rev-vdW-DF2 run on reaction Mo((CH3)3CN)2(N(CH3)2)2* → Mo((CH3)3CN)2(N(CH3)2)* + N(CH3)2* on Si-terminated Mo3Si(110) (remark: this method puts whole depositions too far uphill) finished: reaction energy (each species adsorbed separately) = -0.65 eV
PBE0-D3(BJ)/SMD//B3LYP-D4 with no outer waters run on aqueous conversion of [Au(C3H3O4)(H2O)3]²⁺ (square planar, singlet, ligand bound by 1 carboxyl O, protonated at carboxyl O) to [Au(C3H4O4)(OH)(H2O)2]²⁺ (square planar, singlet, ligand bound by 1 carboxyl O, protonated at carboxyl O ×2), balanced by liquid water; ligand, in any protonation state: malonate (remark: not checked against measurements) finished: standard Gibbs energy change at 25 °C = 10.5 kJ/mol